DFT results

Compound, System, Theory, Remark, Closest N-N approach across the vacancy [Å]
Ti vacancy in a stack of amorphous HfO2 between TiN(001) electrodes, "4.2 Å inside the electrode from interface 1, at a site bonded to 6 N, 8.6×10¹³ per cm²", r2SCAN meta-GGA, one site in one model, 3.07